DFT results

rhombohedral Al6GaN3As4 [R3m], fixed GaAl6N3P4 cell by r2SCAN -> mean distance to the nearest neighbour 2.087 Å, mean distance from the As site to its 4 nearest neighbours 2.310 Å
AuIrS2 [R-3m], on the lattice of AgIrS2 by r2SCAN -> mean distance to the nearest neighbour 2.362 Å, mean distance from the Au site to its 2 nearest neighbours 2.354 Å